| Compound | Space group | Case | Method | Remark | Result |
|---|---|---|---|---|---|
| Mg3HgSTe3 | P3m1, #156 | (11-20) surface plane, 6.7 Å slab | PW91 | doubtful: it includes the strain energy of another functional's geometry | surface energy γ 0.3 J/m² |
| thortveitite (Sc2Si2O7) | C2/m | neutral Sc-on-Si antisite, 33-atom cell, from the pure elements | MACE-MPA-0+D3(BJ) (machine-learned potential) | - | formation energy E_f 1.8 eV |
| Ga3Al2P5 (gallium aluminum phosphide) | R3m, #160 | - | DFT (PBE) | - | mean atomic volume 21 Å³ per atom |
| Ge5Si | P21 | Mn substituting for Si, 1 in 4 | DFT (PBEsol) | - | net μ_spin per cell 3 μ_B; maximum local spin moment 3.042 μ_B |